Calculated properties

Compound	Space group	System	Theory	Remark	Result
GaN (gallium nitride)	P6_3mc	γ-line for a rigid shift of 1/3[-1-123] on the (11-22) plane, slip between atomic layers separated by 1.02 Å	PBEsol on r2SCAN geometries	not checked against measurements	unstable stacking fault energy γ_usf with in-plane relaxation also allowed 3130 mJ/m²
SiC (silicon carbide)	F-43m	γ-line for a rigid shift of 1/2[1-10] on the (111) plane, shuffle-set slip, 2×10²⁰ valence-band holes per cubic centimeter	r²SCAN	not checked against measurements	unstable stacking-fault energy, relaxed only along the normal 4139 mJ/m²; u_max/u_slip on the γ-line, with relaxation only perpendicular to the slip plane 0.5; theoretical shear strength from the maximum slope of the γ-surface slip path, with relaxation only perpendicular to the slip plane 43.99 GPa
NiSi2 (nickel disilicide)	Fm-3m	shear displacement by [100] across the (001) plane, interplanar spacing at the slip plane 1.39 Å, 2% biaxial compressive strain in the slip plane	RPBE on r2SCAN geometries	not checked against measurements	unstable stacking fault energy γ_usf with in-plane relaxation also allowed 1424 mJ/m²
NiAl	Pm-3m	slip by [001] on (110), under 2% compressive biaxial strain in the plane	LDA on r2SCAN geometries	not checked against measurements	unstable stacking fault energy γ_usf with in-plane relaxation also allowed 784 mJ/m²